Computed values

Compound  Symmetry  Functional  Calculated E_g (direct) [eV]
InGa2AlSb4  Pmn21  HSE06  0.75
LiInSnSe4  I-4  HSE06  2.31